| crystal | system | method | remark | result |
|---|---|---|---|---|
| interfacial Sb_Si in the graded model of SiO2 on Si(001) | 2D concentration of 0.84×10¹⁴ atoms per cm² | r2SCAN | a nearly equal site gives another shift; includes band bending; an idealized interface; this method failed its lab check | dopant-induced potential step at the SiO2/Si interface (positive when SiO2 bands rise relative to Si) -0.34 eV |
| interfacial Ga_Si in the abrupt model of SiO2 on Si(111) | 2D concentration of 1.95×10¹⁴ atoms per cm² | r2SCAN | a nearly equal site gives another shift; includes band bending; an idealized interface; this method failed its lab check | dopant-induced potential step at the SiO2/Si interface (positive when SiO2 bands rise relative to Si) 0.17 eV |
| antimony occupying the germanium site at the interface of GeO2 grown on (001)-oriented germanium | 2D concentration of 1.55×10¹⁴ atoms per cm² | r2SCAN | includes band bending; an idealized interface; this method failed its lab check | dopant-induced potential step at the GeO2/Ge interface (positive when GeO2 bands rise relative to Ge) 0.09 eV |
| interstitial Cu at the SiO2/Si0.75Ge0.25(001) interface | 2D concentration of 0.83×10¹⁴ atoms per cm² | r2SCAN | a nearly equal site gives another shift; includes band bending; an idealized interface; this method failed its lab check | electron potential energy step due to the dopant, SiO2 side minus Si0.75Ge0.25 side -0.26 eV |
| P in place of Si at the interface of SiO2 on Si(111), abrupt model | 0.65×10¹⁴ per cm² | r2SCAN | includes band bending; an idealized interface; this method failed its lab check | dopant-induced potential step at the SiO2/Si interface (positive when SiO2 bands rise relative to Si) -0.53 eV |
| interfacial F interstitial in the abrupt model of SiO2 on Si(001) | 2D concentration of 0.84×10¹⁴ atoms per cm² | r2SCAN | another sort of site lies lower; includes band bending; an idealized interface; this method failed its lab check | dopant-induced potential step at the SiO2/Si interface (positive when SiO2 bands rise relative to Si) 0.24 eV |
| interfacial Al_Si in the graded model of SiO2 on Si(110) | 2D concentration of 0.8×10¹⁴ atoms per cm² | r2SCAN | a nearly equal site gives another shift; includes band bending; an idealized interface; this method failed its lab check | dopant-induced potential step at the SiO2/Si interface (positive when SiO2 bands rise relative to Si) 0.31 eV |
| In in place of Si at the interface of SiO2 on Si(001), rough model | 0.42×10¹⁴ per cm² | r2SCAN | includes band bending; an idealized interface; this method failed its lab check | dopant-induced potential step at the SiO2/Si interface (positive when SiO2 bands rise relative to Si) 0.16 eV |
| K as an interstitial at the interface of SiO2 on Si(001), rough model | 1.69×10¹⁴ per cm² | r2SCAN | a nearly equal site gives another shift; includes band bending; a lone dopant may differ; an idealized interface; this method failed its lab check | dopant-induced potential step at the SiO2/Si interface (positive when SiO2 bands rise relative to Si) -2.82 eV |
| indium occupying the germanium site at the interface of GeO2 grown on (001)-oriented germanium | 2D concentration of 1.55×10¹⁴ atoms per cm² | r2SCAN | a nearly equal site gives another shift; includes band bending; a lone dopant may differ; an idealized interface; this method failed its lab check | dopant-induced potential step at the GeO2/Ge interface (positive when GeO2 bands rise relative to Ge) 0.11 eV |